DFT results

We ran scalar-relativistic Hartree-Fock on an isolated neutral As–W atom pair (lowest state found, referenced to the free atoms) (remark: not checked against measurements) and found that its interaction energy ΔE$_{int}$ at 0.35 Å is 8407.8 eV, its interaction energy ΔE$_{int}$ at 0.4 Å is 5712.7 eV, its interaction energy ΔE$_{int}$ at 0.45 Å is 4019.9 eV, its interaction energy ΔE$_{int}$ at 0.5 Å is 2893.6 eV, its interaction energy ΔE$_{int}$ at 0.6 Å is 1521.2 eV and its interaction energy ΔE$_{int}$ at 0.7 Å is 837.4 eV.
We ran scalar-relativistic ωB97M-V on an isolated pair of neutral Xe and Tl atoms (lowest electronic state found, relative to the separate atoms) (remark: not checked against measurements; lacks spin-orbit coupling, which matters here) and found that its interaction energy ΔE$_{int}$ at 1.2 Å is 163.5 eV, its interaction energy ΔE$_{int}$ at 1.3 Å is 110.0 eV, its interaction energy ΔE$_{int}$ at 1.4 Å is 75.41 eV, its interaction energy ΔE$_{int}$ at 1.5 Å is 52.47 eV, its interaction energy ΔE$_{int}$ at 1.6 Å is 36.94 eV and its interaction energy ΔE$_{int}$ at 1.8 Å is 18.78 eV.
We ran scalar-relativistic ωB97M-V on an isolated pair of neutral Br and Tc atoms (lowest electronic state found, relative to the separate atoms) (remark: not checked against measurements) and found that its interaction energy ΔE$_{int}$ at 2.2 Å is -3.018 eV.
We ran scalar-relativistic MP2 on an isolated pair of neutral Zr and Cs atoms (lowest electronic state found, relative to the separate atoms) (remark: not checked against measurements; less sure, as one determinant describes the pair poorly) and found that its interaction energy ΔE$_{int}$ at 2.2 Å is 2.993 eV, its interaction energy ΔE$_{int}$ at 2.4 Å is 1.358 eV and its interaction energy ΔE$_{int}$ at 2.6 Å is 0.562 eV.
When an isolated neutral K–Cu atom pair (lowest state found, referenced to the free atoms) is calculated with scalar-relativistic CCSD(T) (remark: not checked against measurements), the interaction energy ΔE$_{int}$ at 0.2 Å is 10320.4 eV, the interaction energy ΔE$_{int}$ at 0.25 Å is 6362.4 eV, the interaction energy ΔE$_{int}$ at 0.3 Å is 4085.6 eV, the interaction energy ΔE$_{int}$ at 0.35 Å is 2750.0 eV, the interaction energy ΔE$_{int}$ at 0.4 Å is 1939.0 eV and the interaction energy ΔE$_{int}$ at 0.45 Å is 1418.3 eV.
We ran scalar-relativistic ωB97M-V on an isolated neutral Si–Cd atom pair (lowest state found, referenced to the free atoms) (remark: not checked against measurements) and found that its interaction energy ΔE$_{int}$ at 1.8 Å is 3.442 eV, its interaction energy ΔE$_{int}$ at 2 Å is 0.958 eV, its interaction energy ΔE$_{int}$ at 2.2 Å is -0.146 eV and its interaction energy ΔE$_{int}$ at 2.4 Å is -0.559 eV.
We ran scalar-relativistic LDA on an isolated pair of neutral S and Sc atoms (lowest electronic state found, relative to the separate atoms) (remark: not checked against measurements) and found that its interaction energy ΔE$_{int}$ at 0.15 Å is 11568.0 eV, its interaction energy ΔE$_{int}$ at 0.2 Å is 6630.8 eV, its interaction energy ΔE$_{int}$ at 0.25 Å is 4228.5 eV, its interaction energy ΔE$_{int}$ at 0.3 Å is 2874.6 eV, its interaction energy ΔE$_{int}$ at 0.35 Å is 1966.3 eV and its interaction energy ΔE$_{int}$ at 0.4 Å is 1386.7 eV.
We ran scalar-relativistic r2SCAN on an isolated neutral Rh–Pt atom pair (lowest state found, referenced to the free atoms) (remark: not checked against measurements) and found that its interaction energy ΔE$_{int}$ at 0.9 Å is 419.6 eV and its interaction energy ΔE$_{int}$ at 1 Å is 253.1 eV.
We ran scalar-relativistic Hartree-Fock on an isolated neutral Cr–Re atom pair (lowest state found, referenced to the free atoms) (remark: not checked against measurements; lacks spin-orbit coupling, which matters here) and found that its interaction energy ΔE$_{int}$ at 1 Å is 132.2 eV, its interaction energy ΔE$_{int}$ at 1.1 Å is 80.63 eV, its interaction energy ΔE$_{int}$ at 1.2 Å is 50.45 eV, its interaction energy ΔE$_{int}$ at 1.3 Å is 32.52 eV, its interaction energy ΔE$_{int}$ at 1.4 Å is 21.54 eV and its interaction energy ΔE$_{int}$ at 1.5 Å is 14.97 eV.
When an isolated neutral Y–I atom pair (lowest state found, referenced to the free atoms) is calculated with scalar-relativistic Hartree-Fock (remark: not checked against measurements), the interaction energy ΔE$_{int}$ at 2.4 Å is -1.619 eV.
We ran scalar-relativistic r2SCAN on an isolated neutral H–Nb atom pair (lowest state found, referenced to the free atoms) (remark: not checked against measurements) and found that its interaction energy ΔE$_{int}$ at 1.2 Å is 1.148 eV, its interaction energy ΔE$_{int}$ at 1.3 Å is -0.479 eV and its interaction energy ΔE$_{int}$ at 1.4 Å is -1.524 eV.
We ran scalar-relativistic ωB97M-V on an isolated neutral P–Fe atom pair (lowest state found, referenced to the free atoms) (remark: not checked against measurements) and found that its interaction energy ΔE$_{int}$ at 1.1 Å is 35.24 eV, its interaction energy ΔE$_{int}$ at 1.2 Å is 21.92 eV, its interaction energy ΔE$_{int}$ at 1.3 Å is 13.03 eV, its interaction energy ΔE$_{int}$ at 1.4 Å is 7.279 eV, its interaction energy ΔE$_{int}$ at 1.5 Å is 3.627 eV and its interaction energy ΔE$_{int}$ at 1.6 Å is 1.366 eV.